Calculated properties

## In-Zn-O in the amorphous phase (In:Zn at. ratio 1:5), O atom (neighbours Zn at 1.92 Å (which has 5 O), Zn at 1.93 Å (4 O), Zn at 1.95 Å (4 O), Zn at 2.06 Å (5 O)), melt-quench model no. 1, without defects, 1 eV smearing, energy calibration from the experimental ZnO peak position
r²SCAN with half a core hole results
remark: not checked against measurements; a learned potential made the glass
absolute height of the 1st of 3 peaks in the oxygen K-edge absorption spectrum: 1.24 Mb
O K-edge XAS intensity at the top of peak 2 of 3 (as a cross section): 0.94 Mb
absolute height of the 3rd of 3 oxygen K-edge absorption peaks: 0.61 Mb

## underdense amorphous InGaZnO4 of density 5.24 g/cm³, O atom (neighbours Ga at 1.87 Å (which has 4 O), Zn at 1.89 Å (3 O), Zn at 2.06 Å (4 O), Zn at 2.12 Å (4 O); 3.26 Å from the defect) at an O vacancy (charge +2; the missing O was bonded to 2 Ga and 2 Zn; nearest metals Zn at 1.8 Å, Zn at 2.5 Å, Ga at 2.5 Å, Ga at 2.6 Å and Zn at 3.5 Å), broadening width 1 eV, energies corrected to reproduce the experimental peak in ZnO
r²SCAN with a full core hole results
remark: not checked against measurements; a learned potential made the glass; includes a lasting rearrangement of the glass
absolute height of the 1st of 4 peaks in the oxygen K-edge absorption spectrum: 1.16 Mb
O K-edge XAS intensity at the top of peak 2 of 4 (as a cross section): 0.93 Mb
absolute height of the 3rd of 4 oxygen K-edge absorption peaks: 0.66 Mb
O K-edge XAS peak cross-section (peak 4 of 4): 0.50 Mb

## amorphous oxide with a metal composition of In:Ga:Zn = 2:1:3, O atom (neighbours Zn at 2.02 Å (which has 4 O), Zn at 2.04 Å (4 O), In at 2.12 Å (5 O), Zn at 2.21 Å (5 O); 2.69 Å from the defect) at an O vacancy (charge +2; the missing O was bonded to 2 In and 1 Zn; nearest metals Zn at 2.1 Å, In at 2.2 Å, In at 2.3 Å, In at 3.3 Å and Zn at 3.5 Å), broadening width 1 eV, energies corrected to reproduce the experimental peak in ZnO
r²SCAN with a full core hole results
remark: not checked against measurements; a learned potential made the glass
absolute height of the 1st of 2 peaks in the oxygen K-edge absorption spectrum: 1.08 Mb
O K-edge XAS intensity at the top of peak 2 of 2 (as a cross section): 0.60 Mb

## Ga-Zn-O in the amorphous phase (Ga:Zn at. ratio 1:2), O atom (neighbours Ga at 1.89 Å (which has 4 O), Zn at 2.00 Å (4 O), Zn at 2.04 Å (3 O), Zn at 2.11 Å (5 O); 2.8 Å from the defect) at an O vacancy (charge +2; the missing O was bonded to 1 Ga and 3 Zn; nearest metals Zn at 2.1 Å, Zn at 2.3 Å, Zn at 2.5 Å, Ga at 3.1 Å and Zn at 3.3 Å), broadening width 1 eV, energies corrected to reproduce the experimental peak in ZnO
r²SCAN with a full core hole results
remark: not checked against measurements; a learned potential made the glass; includes a lasting rearrangement of the glass
absolute height of the 1st of 3 peaks in the oxygen K-edge absorption spectrum: 1.01 Mb
O K-edge XAS intensity at the top of peak 2 of 3 (as a cross section): 0.91 Mb
absolute height of the 3rd of 3 oxygen K-edge absorption peaks: 0.54 Mb

## In-Zn-O in the amorphous phase (In:Zn at. ratio 5:1), O atom (neighbours Zn at 1.95 Å (which has 5 O), Zn at 2.04 Å (5 O), In at 2.18 Å (5 O), In at 2.24 Å (6 O)), defect-free quenched model 5 in its rearranged, lower-energy state, convolved with a 1 eV broadening function, energy axis calibrated on the observed ZnO peak
LAK with a full core hole on r²SCAN geometries results
remark: not checked against measurements; a learned potential made the glass
absolute height of the 1st of 3 peaks in the oxygen K-edge absorption spectrum: 1.31 Mb
O K-edge XAS intensity at the top of peak 2 of 3 (as a cross section): 0.85 Mb
absolute height of the 3rd of 3 oxygen K-edge absorption peaks: 0.34 Mb